First-principles data

When InGa2N2As (Cm) is calculated with HSE12, the E_mix (ref. In3N2As and Ga3N2As, both Imm2) is -0.056 meV/atom.